Computed values

1. HfTaW2Si2 (Fmm2), (110) surface, 8.7 Å film: DFT (r2SCAN) electron work function 4.05 eV
2. ordered Zr$_{1.5}$Ti$_{1.5}$Au (Pmm2), neutral Zr-on-Au antisite defect (site 1 of 2), 32-atom supercell, referenced to the pure elements: hybrid DFT (HSE06) (remark: doubtful: it includes the strain energy of another functional's geometry) formation energy 2.84 eV
3. In2TeSe (R-3m), P substituting for Se, 1 in 7: DFT-PBEsol substitutional energy 0.58 eV
4. Pd$_3$In (Pm-3m): WC N(E) within ~0.4 eV of E$_F$ 0.737 states/eV per atom
5. YZnIn$_2$ (P4/mmm), neutral Y-on-In antisite defect, 32-atom supercell, referenced to the pure elements: DFT-PBEsol formation energy 0.69 eV
6. Sr2CuO2Cl (R-3m), neutral Sr interstitial, 24-atom cell: TASK theoretical width of the largest electronic gap close to E$_F$ 2.282 eV, theoretical energy separation between the highest filled and lowest empty states 2.282 eV
7. YHf$_5$In$_8$ (Cm), pair arrangement: intermediate: MS-PBEl N(E) within ~0.4 eV of E$_F$ 0.682 states/eV per atom
8. Mn$_6$CN$_2$ (P-31m), substitutional S impurity at the N site, sublattice concentration 1/6: SOGGA N(E) within ~0.4 eV of E$_F$ 0.790 states/eV per atom, spin polarization near E$_F$ 8.02 %, cell spin magnetic moment 38.09 μB, maximum spin magnetic moment on a single atom 2.215 μB
9. ordered Cs$_{0.25}$K$_{0.25}$Na$_{0.5}$MgBi (I4mm): PET-MAD-S 1.6+D3(BJ) (machine-learned potential) polycrystalline transverse sound velocity 1.500 km s⁻¹, Debye temperature from elastic wave velocities 154.4 K
10. BaIn$_3$Bi(100) surface (I4mm), t$_{film}$ = 4.9 Å: HISS theoretical E$_{gap}$ 0.00 eV
11. Rb2NaMnF6, (100) film, about 12 Å thick, with H for the outermost F: DFT (r2SCAN) (remark: doubtful: the result may have an error that comes from the set-up or the analysis) maximum spin magnetic moment on a single atom 3.458 μB
12. Hf$_5$NbRu$_6$ (Immm): DFT (r2SCAN) N(E) within ~0.4 eV of E$_F$ 0.458 states/eV per atom
13. Pt2In3 (P-3m1), Tl substituting for In (11-fold site), 1 in 18: PET-MAD-S 1.6 (machine-learned potential) substitutional energy 0.91 eV
14. VCo$_3$Ga$_2$ (P4/mmm): PBEsol+DMFT theoretical E$_{gap}$ 0.00 eV
15. LiNbO3-type MgTiO3 (R3c), Ir substituting for Mg, 1 in 8: MS0 (remark: doubtful: it includes the strain energy of another functional's geometry) substitutional energy 7.56 eV
16. β-FeSi$_2$, substitutional Hf impurity at the Fe site (site 2 of 2), sublattice concentration 1/16: MACE-MPA-0 (machine-learned potential) substitutional energy 2.34 eV
17. Zr$_2$ZnN (Cmcm): DFT (r2SCAN) E$_f$ -1.15 eV per atom
18. ordered In$_2$S$_{1.5}$Se$_{1.5}$ (C2): PET-MAD-S 1.6 (machine-learned potential) E$_f$ -0.69 eV per atom
19. GdNi$_2$O$_4$ (I4$_1$/a), neutral O self-interstitial, 28-atom supercell, referenced to the pure elements: DFT (r2SCAN) (remark: doubtful: it includes the strain energy of another functional's geometry) formation energy 2.23 eV
20. BiSbAs$_2$Se$_2$ (C2/m): rev-vdW-DF2 E$_f$ -0.11 eV per atom
21. InGa3Al4Se8 (P3m1), Fe substituting for Ga (site 3 of 3), 1 in 9: rVV10 cell spin magnetic moment 3 μB, maximum spin magnetic moment on a single atom 2.687 μB
22. HfRh4Zn2Ga (P4/mmm), neutral Hf vacancy, 32-atom cell: DFT (r2SCAN) N(E) within ~0.4 eV of E$_F$ 0.369 states/eV per atom
23. CuHg$_2$GaSe$_4$ (I-42m), substitutional Sb impurity at the Hg site, sublattice concentration 1/8: DFT (LDA) (remark: doubtful: it includes the strain energy of another functional's geometry) substitutional energy 1.63 eV
24. Ag$_2$HPS$_4$ (P1): DFT-PBEsol volume 18.8 Å³ per atom